Simulation summary

Cd6MnTe7 in R3m, no. 160
functional: DFT-r2SCAN
formation energy: -0.56 eV per atom